Crystal, Space group, experiment, Functional, Result
monoclinic TiV₂C₃, No. 11, -, PBEsol, mass density 5.67 g/cc; decomposition energy (negative if stable) 37 meV per atom; N(EF) 0.41 per eV per atom
hexagonal LiZn₃, No. 191, -, r²SCAN, mass density 5.29 g/cc; decomposition energy (negative if stable) 137 meV per atom; atomisation energy per atom 1.53 eV atom⁻¹; N(EF) 0.26 per eV per atom
Cs2Sn2S3, I213, -, r²SCAN, mass density 3.47 g/cc; decomposition energy (negative if stable) 59 meV per atom; atomisation energy per atom 3.32 eV atom⁻¹
rhombohedral SnCl₃, No. 167, -, r²SCAN+rVV10, mass density 3.45 g/cc; decomposition energy (negative if stable) 103 meV per atom; atomisation energy per atom 2.94 eV atom⁻¹; N(EF) 0.41 per eV per atom
stannite CZGS, -, "density = 4.354 g/cm³ (stannite, 300 K, X-ray)", r²SCAN, mass density 4.41 g/cc; decomposition energy (negative if stable) -1 meV per atom; atomisation energy per atom 3.68 eV atom⁻¹
orthorhombic Rh₃Ge₂, No. 63, -, PBEsol, mass density 10.48 g/cc; decomposition energy (negative if stable) 39 meV per atom; N(EF) 0.59 per eV per atom
trigonal TlAs₂O₆, No. 162, -, r²SCAN+rVV10, mass density 6.84 g/cc; decomposition energy (negative if stable) 52 meV per atom; atomisation energy per atom 4.08 eV atom⁻¹; N(EF) 0.23 per eV per atom
LiBe3B4N, P-6m2, -, r²SCAN, mass density 2.17 g/cc; decomposition energy (negative if stable) -26 meV per atom; atomisation energy per atom 5.23 eV atom⁻¹; N(EF) 0.07 per eV per atom
Sn4Ge4SeS7, Pm, -, rev-vdW-DF2, mass density 4.81 g/cc; decomposition energy (negative if stable) 5 meV per atom
rhombohedral LiGaAlSiSb, No. 160, -, r²SCAN, mass density 3.87 g/cc; decomposition energy (negative if stable) 57 meV per atom; atomisation energy per atom 3.27 eV atom⁻¹
rhombohedral LaFeF₆, No. 148, -, r²SCAN+U, mass density 5.37 g/cc; decomposition energy (negative if stable) 70 meV per atom
trigonal Pd₄Au₆Po₄Te₇, No. 164, -, r²SCAN+rVV10, mass density 10.80 g/cc; decomposition energy (negative if stable) 121 meV per atom; atomisation energy per atom 3.31 eV atom⁻¹; N(EF) 0.49 per eV per atom
cubic Ba(BrO₃)₂ (barium bromate), No. 205, -, r²SCAN+rVV10, mass density 4.12 g/cc; decomposition energy (negative if stable) 185 meV per atom; atomisation energy per atom 3.19 eV atom⁻¹
hexagonal ScHfTiB₆, No. 187, -, r²SCAN+rVV10, mass density 6.58 g/cc; decomposition energy (negative if stable) 17 meV per atom; atomisation energy per atom 7.00 eV atom⁻¹; N(EF) 0.17 per eV per atom
orthorhombic SrV₂O₅, No. 59, -, r²SCAN+U, mass density 4.19 g/cc; decomposition energy (negative if stable) -1 meV per atom
Ba5Nd3F19, R3m, -, r²SCAN, mass density 5.66 g/cc; decomposition energy (negative if stable) 47 meV per atom